First-principles data

| formula | space group | functional | mean distance from the Pb site to its 2 nearest neighbours [Å] |
|---|---|---|---|
| monoclinic PbSi₄C₃Ge₂ | Cm | DFT (r2SCAN) | 2.276 |
| monoclinic Zr₂NiPb intermetallic | P2₁/m | DFT (r2SCAN) | 2.712 |